First-principles data

Calculations on BaCuFS [P4/nmm, #129] with DFT (r2SCAN) yield a heat of formation of -2.3 eV/atom.
With BLYP, we obtain for ullmannite-type BiIrSe (remark: doubtful: it includes the strain energy of another functional's geometry) a heat of formation of 0.0 eV/atom.